Crystal; System; Functional; Remark; NQCC C_Q for ¹⁷O [MHz]; EFG tensor asymmetry
amorphous InGaZnO4; "O atom (bonded to 1 In, 1 Ga and 1 Zn; 3.30 Å from the defect) at an O vacancy (charge +2; the missing O was bonded to 2 In and 1 Zn; nearest metals Zn at 2.1 Å, In at 2.2 Å, In at 2.4 Å, Ga at 3.1 Å and Ga at 3.4 Å)"; DFT-r2SCAN; "such values missed their lab check; a learned potential made the glass"; 6.13; 0.72